{"compound": "Si vacancy with added H near the interface of SiO2 on the polar faces of 4H-SiC", "system": "3.2 Å into the 4H-SiC from interface 1, the Si face, (0001), of 4H-SiC against SiO2", "method": "r²SCAN", "remark": "one site in one model; the defect moves or rebonds away from this site; the same calculation in HSE06 missed its lab check", "position of the +1/-1 charge transition level relative to the valence-band maximum of 4H-SiC [eV]": 0.83}